Calculations on neutral V_Ga (site 3 of 3) in triclinic As6 Ga3 In4 P1 (space group P1) (supercell size: 28 atoms, reference: pure elements) with WC (remark: doubtful: it includes the strain energy of another functional's geometry) yield a ΔEf of 3.17 eV.
Calculations on neutral V_Ag in orthorhombic Ag4 Au1 In7 (space group Amm2) (supercell size: 24 atoms, reference: pure elements) with DFT-HSE06 (remark: doubtful: it includes the strain energy of another functional's geometry) yield a ΔEf of 0.42 eV.